{"compound": "BaNiGe", "space_group": "No. 62", "method": "WC", "mean density of states in a window of roughly ±0.4 eV centred on E_F [states/eV per atom]": 0.591}